rhombohedral C1 Cr2 N1 [No. 166], spins alternating (11-20) planes by DFT (PBEsol) → density of states within about 0.4 eV of the Fermi energy 0.894 states/eV per atom, highest spin moment of any atom 1.306 μB, total energy with respect to the ferromagnetically initialized calculation 11.83 meV per Cr atom
orthorhombic Mo2 S3 Te1 [No. 44], +2.25% biaxial strain in the (010) plane by MACE-MPA-0+D3(BJ) (machine-learned potential) → atomic volume 20 Å3/atom